First-principles data

A (1 1 0)-oriented surface of tetragonal Au4Cr in I4/m, no. 87 (4.6-Å-thick slab) was studied in GGA-PBE, where its mean nearest-neighbor separation equals 2.769 Å, its height difference between the highest and lowest nuclei in the film equals 3.334 Å and its minimum distance between any two atoms equals 2.753 Å.
tetragonal Ag5GaTa2 in P-4m2, no. 115 was studied in GGA-PBE, where its DOS near EF (about ±0.4 eV) equals 0.551 states/eV per atom.